DFT results

| formula | space group | functional | ρλ product [10⁻¹⁶ Ω m²] | best-axis resistivity scaling figure of merit ρ<sub>0</sub> × λ [10⁻¹⁶ Ω m²] | highest ρλ among the transport axes [10⁻¹⁶ Ω m²] | transport spin polarisation P<sub>t</sub> (negative for minority spin) [%] |
|---|---|---|---|---|---|---|
| FeB-type MnB | Pnma, orthorhombic | r²SCAN | 24.5 | 23.7 | 26.3 | -26 |
| AlZr<sub>3</sub>N<sub>2</sub> | P6<sub>3</sub>/mmc, hexagonal | r²SCAN | 24.1 | 21.7 | 31.1 | 0.00 |
| ScHf<sub>6</sub>N<sub>8</sub> | Fm-3m, cubic | r²SCAN | 17.6 | 17.6 | 17.6 | 0.00 |
| Fe<sub>3</sub>NiSi | P2<sub>1</sub>3, cubic | r²SCAN | 17.6 | 17.6 | 17.6 | 42 |
| UZrN2 | R-3m | r²SCAN | 14.9 | 14.9 | 14.9 | -2 |
| Ti<sub>5</sub>Si<sub>4</sub> | Pnma, orthorhombic | r²SCAN | 30.3 | 23.6 | 39.1 | 0.00 |
| LuZr2N3 | Immm | r²SCAN | 10.2 | 9.2 | 12.5 | 0.00 |